Computed values

crystal & case & theory & remark & result \\
\hline
Si vacancy near the interface of SiO$_2$ on the (0001) and (000-1) faces of 4H-SiC & 3.8 Å into the 4H-SiC from interface 2, the C face, (000-1), of 4H-SiC against SiO2, at a site bonded to 4 C & HSE & one site in one model; the defect moves or rebonds away from this site & M$_{tot}$ (spin) for charge state 0 2 μB; R$_{min}$(C-C) across the vacancy (charge 0) 1.57 Å; maximum Hirshfeld spin moment on a single atom (C), charge state 0 0.48 μB \\
hydroxylated m-HfO$_2$ (001) surface, bridging OH density 7.6 nm⁻², following replacement of 7.6 OH nm⁻² by F & removal of one surface atom as HfF4(g), 1.05 nm² cell & r²SCAN+rVV10 & not checked against measurements; an upper bound & E$_{rem}$, lowest value among the sites found, any ligands sourced from the surface 6.76 eV \\
amorphous InGaZnO_x (In/Ga/Zn molar ratio 2/1/2) & O atom (bonded to 2 In and 1 Zn; 3.16 Å from the defect) at an O vacancy holding one H (charge +1; as H on metal; the missing O was bonded to 3 In and 1 Zn; nearest metals Zn at 1.8 Å, In at 2.2 Å, In at 2.4 Å, In at 2.6 Å and In at 3.2 Å) & r²SCAN & not checked against measurements; a learned potential made the glass; without the cell's charged background, about 0.2 eV higher per unit of positive charge; with the core hole its sign may differ & O 1s binding energy shift without final-state effects, relative to the O average in the defect-free film -0.48 eV; O 1s binding energy shift without final-state effects, relative to the same atom in the absence of the defect 0.01 eV \\
amorphous In-Ga-Zn oxide (In:Ga:Zn = 3:1:2) & Zn atom (bonded to 4 O; 2.72 Å from the defect) at interstitial H (charge -1; as a hydroxyl; nearest metals Ga at 2.4 Å, In at 2.6 Å, Zn at 2.7 Å, In at 2.7 Å and In at 2.9 Å) & r²SCAN & not checked against measurements; a learned potential made the glass; metals trap two of the electrons, and in HSE06 such forms are almost never as stable as charge +1; includes a lasting rearrangement of the glass; without the cell's charged background, about 0.2 eV higher per unit of positive charge; with the core hole its sign may differ & Zn 1s binding energy shift without final-state effects, relative to the Zn average in the defect-free film -0.15 eV; Zn 1s binding energy shift without final-state effects, relative to the same atom in the absence of the defect -0.05 eV \\
InGaZnO$_4$ (amorphous, low density, 4.75 g/cm³) & Zn atom (bonded to 4 O; 3.91 Å from the defect) at an O vacancy (charge 0; the missing O was bonded to 1 In and 2 Ga; nearest metals Ga at 1.5 Å, In at 1.9 Å, Ga at 2.7 Å, Zn at 3.2 Å and Zn at 3.3 Å) & r²SCAN & such values missed their lab check; a learned potential made the glass & nuclear quadrupole coupling constant C_Q of ⁶⁷Zn 22.0 MHz; asymmetry parameter η of the electric field gradient tensor 0.64 \\
N at the Σ7 (0001) twist grain boundary in hcp Ru & interstitial, 2.26 solute atoms per nm² & r²SCAN & the solute changed the boundary's structure & minimum N-Ru internuclear distance 2.05 Å; Bader charge on the nitrogen solute -1.10 e; change in grain boundary normal expansion with respect to the clean boundary 0.11 Å \\
Cl-covered Ge(111) & reaction SiH4(g) + Cl* → H* + SiH3Cl(g) (exchange with a surface group; the two bonds swap partners) at a surface Ge atom, 1.25 nm² cell & RPBE//r²SCAN+rVV10 & not checked against measurements & reactant adsorption energy (negative if bound) 0.07 eV; reaction energy from separated reactants to separated products -0.42 eV; reaction energy to the adsorbed product state, referenced to the separated reactants, before desorption -0.30 eV; E$_{des}$ of the gaseous product -0.12 eV \\
gas-phase reaction SbH2(NiPr2) → SbH2 + NiPr2 & - & a collision-limit estimate on CCSD(T)//PBE0-D3(BJ) & not checked against measurements & log10 k$_∞$ (s⁻¹), upper bound, 200 °C -2.9; log10 k$_∞$ (s⁻¹), upper bound, 300 °C 0.9; log10 k$_∞$ (s⁻¹), upper bound, 400 °C 3.5 \\